First-principles data

crystal & symmetry & functional & remark & result \\
\hline
MnFe3Al6 & Amm2, #38 & DFT (r2SCAN) & doubtful & electronic density of states near the Fermi level (within about 0.4 eV) 0.430 states/eV per atom; DOS spin polarization near EF -21.35 %; largest local spin magnetic moment μ_spin 3.170 μB \\
NiRh2Zn3 & P4/mmm, #123 & WC & - & V/N 12.6 Å^3/atom \\